{"compound": "MgMn2Se4", "space_group": "Fd-3m", "system": "FM spin arrangement", "method": "DFT (r2SCAN)", "remark": "doubtful: it includes the strain energy of another functional's geometry", "formation energy from the elements [eV per atom]": -0.76}